Calculated properties

- a Si dangling bond (backed by two Si and one O) with added H near the interface of HfO2/SiO2 on Si(001) (model 2), 0.6 Å into the Si from interface 4, the lower (001) face of Si against SiO2: HSE06 (remark: one site in one model; a lower structure may be missing; this method missed its lab check) defect binding energy (positive if binding is favorable) relative to H_i placed 6.5 Å inside the Si, with the Fermi energy at the VBM of Si 2.05 eV, hydrogen binding energy relative to its interstitial position 6.5 Å into the silicon (Fermi energy at the centre of the Si band gap, positive if favourable) 2.81 eV, binding energy relative to interstitial H at a depth of 6.5 Å in the Si (positive if bound) with the Fermi level at the Si conduction band minimum 2.61 eV